{"formula": "Sr2Pd3Ge2", "sg": "C2/m", "xc": "r2SCAN", "ρ × λ (worst axis) [×10⁻¹⁶ Ω m²]": 338}